crystal; symmetry; case; theory; remark; electron band mass [m_e]
PbAl2O4; P21/m; -; r2SCAN meta-GGA; -; 0.90
monoclinic benzene (C6H6); -; pressure: 1 GPa; rVV10; -; 1.25
C10H4Cl2N4Te4; P21/c; -; r2SCAN+D3(BJ); -; 0.55
InAlO3; R3c; -1.5% biaxial strain in the (0001) plane; SCAN; -; 0.32
C10H4Cl5NO2S; P-1; -; r2SCAN+D3(BJ); doubtful; 5.75
As1 Mg2 P3 Pb2; C2; -; GLLB-SC; -; 0.10
Hg1 Mg4 Se2 Te3; R3m; -; r2SCAN meta-GGA; -; 0.15
Al2 Li1 Na1 Se4; I-42m; lattice fixed to that of LiAgAl2Se4; HSE06 hybrid DFT; -; 0.23
Al1 As5 B2 Ga2; Cm; biaxially strained by -1% in the (010) plane; AK13; doubtful; 0.41
Bi1 Rh1 S1; P2_13; pressure: 3 GPa; mBJ; doubtful; 0.54
Hf1 O2; Pbcn; -; GLLB-SC; -; 1.08
Ga2 Se2 Te1; I4_1md; biaxially strained by +0.5% in the (100) plane; MS-PBEl; -; 0.19
Hf1 O4 Sn1; Cc; -; SCAN; -; 0.91
C6H3Cl3; C2/c; -; r2SCAN+rVV10; -; 3.35
Al6 As1 P5; Cm; -; LAK; doubtful; 0.34
KO; Cmce; -; HSE06 hybrid DFT; -; 1.09